Calculated properties

Within DFT (PBEsol), a neutral Nb-on-Ta antisite (site 2 of 2) in Ta2NbWSi8 (P2/m) (24-atom cell) is found to have a density of states N(E) averaged over approximately EF ± 0.4 eV of 0.267 states/eV per atom.

A neutral nickel-on-tungsten antisite (Ni_W) in intermetallic WRhPtNi (I-4m2, tetragonal) (supercell of 32 atoms) was studied in MS-B86bl, where its density of states N(E) averaged over approximately EF ± 0.4 eV equals 0.832 states/eV per atom.

intermetallic WRhAl2 (Cmmm, orthorhombic) was studied in hybrid DFT (HSE06), where its density of states N(E) averaged over approximately EF ± 0.4 eV equals 0.369 states/eV per atom.

Within DFT (PBEsol), a neutral Ti vacancy (14-fold site) in Ti2V5W5 (P3m1) (36-atom cell) is found to have a density of states N(E) averaged over approximately EF ± 0.4 eV of 1.186 states/eV per atom.

Mg2RuGa (P63/mmc) was studied in AM05, where its density of states N(E) averaged over approximately EF ± 0.4 eV equals 0.536 states/eV per atom.

Cu3SbSe4 (I-42m) was studied in hybrid DFT (HSE06), where its density of states N(E) averaged over approximately EF ± 0.4 eV equals 0.045 states/eV per atom.

Within TM, a neutral Mo-on-W antisite in WMoRh2 (I4/mmm) (32-atom cell) is found to have a density of states N(E) averaged over approximately EF ± 0.4 eV of 0.605 states/eV per atom.

Within hybrid DFT (HSE06), a palladium atom occupying a ruthenium lattice site (Pd_Ru) in L12 NbRu3 (Pm-3m, cubic) (site fraction 1/24) is found to have a density of states N(E) averaged over approximately EF ± 0.4 eV of 0.800 states/eV per atom.

Within HSEsol, a niobium atom occupying a tantalum lattice site (Nb_Ta) (site 1 of 3) in C8Si5Ta3 (P3m1, trigonal) (11.1% Nb doping) is found to have a density of states N(E) averaged over approximately EF ± 0.4 eV of 0.217 states/eV per atom.

Neutral interstitial phosphorus (P_i) in BaFMnP (P4/nmm, tetragonal) (supercell of 32 atoms) was studied in DFT (PBEsol), where its density of states N(E) averaged over approximately EF ± 0.4 eV equals 0.550 states/eV per atom, its DOS spin polarization near EF equals -58.42 % and its maximum atom-resolved spin moment equals 1.429 μ_B.

A neutral manganese-on-bismuth antisite (Mn_Bi) in intermetallic MnPd5Bi (P4/mmm, tetragonal) (supercell of 28 atoms) was studied in SOGGA, where its density of states N(E) averaged over approximately EF ± 0.4 eV equals 0.606 states/eV per atom, its DOS spin polarization near EF equals 18.18 %, its total spin magnetic moment of the cell equals 22.07 μ_B and its maximum atom-resolved spin moment equals 4.075 μ_B.

Within hybrid DFT (HSE06), a neutral Rh vacancy (13-fold site) in Rh3Al (P4/mbm) (32-atom cell) is found to have a density of states N(E) averaged over approximately EF ± 0.4 eV of 0.562 states/eV per atom.

Within mBEEF, intermetallic Mg7In (P-6m2, hexagonal) is found to have a density of states N(E) averaged over approximately EF ± 0.4 eV of 0.394 states/eV per atom.

A scandium atom occupying a niobium lattice site (Sc_Nb) (8-fold site) in intermetallic Nb3Ru4In (R-3m, rhombohedral) (site fraction 1/12) was studied in DFT (r2SCAN), where its density of states N(E) averaged over approximately EF ± 0.4 eV equals 0.864 states/eV per atom.

Within DFT (PBEsol), Fe substituting for Pt (site 1 of 2) in CoPt3Ni4 (P4/mmm) (16.7% Fe) is found to have a density of states N(E) averaged over approximately EF ± 0.4 eV of 1.238 states/eV per atom, a DOS spin polarization near EF of -43.82 %, a total spin magnetic moment of the cell of 12.86 μ_B and a maximum atom-resolved spin moment of 3.013 μ_B.

Within DFT (PBEsol), the neutral aluminum vacancy (V_Al) (next to 8 Al and 4 Ti) in intermetallic TiMoAl4 (I-4m2, tetragonal) (supercell of 48 atoms) (remark: doubtful: it relaxed to a cell whose proportions differ from the given one's by over 8%) is found to have a density of states N(E) averaged over approximately EF ± 0.4 eV of 0.636 states/eV per atom.

A tungsten atom occupying a titanium lattice site (W_Ti) (site 3 of 3) in HfNbTi3C5 (hafnium niobium titanium carbide) (R3m, rhombohedral) (site fraction 1/12) was studied in MS1, where its density of states N(E) averaged over approximately EF ± 0.4 eV equals 0.230 states/eV per atom.

Hf substituting for Ti (6-fold site) in Ti4C3Ge (P63/mmc) (3.12% Hf) was studied in OFR2, where its density of states N(E) averaged over approximately EF ± 0.4 eV equals 0.281 states/eV per atom.

intermetallic TiGa6 (P63/mmc, hexagonal) was studied in HISS, where its density of states N(E) averaged over approximately EF ± 0.4 eV equals 0.285 states/eV per atom.

Ni7Si (Fm-3m) was studied in r2SCAN-L, where its density of states N(E) averaged over approximately EF ± 0.4 eV equals 1.082 states/eV per atom, its DOS spin polarization near EF equals -48.99 % and its maximum atom-resolved spin moment equals 0.641 μ_B.

Co4In3Sn4Pb (Amm2) was studied in hybrid DFT (HSE06), where its density of states N(E) averaged over approximately EF ± 0.4 eV equals 0.390 states/eV per atom.

Within DFT (r2SCAN), a vanadium atom occupying a titanium lattice site in C11b PdTi2 (25% V doping) is found to have a density of states N(E) averaged over approximately EF ± 0.4 eV of 0.960 states/eV per atom.

A magnesium atom occupying a titanium lattice site (Mg_Ti) (site 1 of 2) in intermetallic TiAl3 (I4/mmm, tetragonal) (12.5% Mg doping) was studied in HISS, where its density of states N(E) averaged over approximately EF ± 0.4 eV equals 0.271 states/eV per atom.

Within hybrid DFT (HSE06), Ti4V2C3N3 (P3m1) is found to have a density of states N(E) averaged over approximately EF ± 0.4 eV of 0.321 states/eV per atom, a G_VRH of 220.9 GPa, a Hill-averaged Young's modulus of 536.0 GPa, a single-crystal elastic constant C11 of 604.6 GPa, a single-crystal elastic constant C12 of 142.4 GPa and a single-crystal elastic constant C13 of 182.2 GPa.